crystal; symmetry; case; method; result
HfSiO4; Pmmm; -; PBE0; calculated smallest direct gap 4.436 eV
TiVFeCo; F-43m; (001)-plane biaxial strain: +1.6%; rVV10; "density of states within about 0.2 eV of the Fermi energy 0.970 states/eV per atom; mean Fermi speed 2.236 10⁵ m/s; DOS spin polarization near E_F 63.11 %; highest spin magnetic moment among all atomic sites 1.095 μB"
RaMnTeO6; P312; at a pressure of 6 GPa; PBEsol; net magnetization 0.33 μ_B/atom
FeCo5Pd; R3m; uniaxial strain ε = -1.6% along [11-20]; PET-OMat-S (machine-learned potential); mean atomic volume 11.7 Å³/atom